Calculated properties

lone N atom on free-standing 2D h-BN with a 6-atom ring vacancy, the pore rim of 6 atoms each carrying one H, at the maximum of the minimum-energy path through the sheet | r2SCAN+rVV10 (remark: changing places with one of the sheet's atoms may be far easier) | net spin moment 3 μB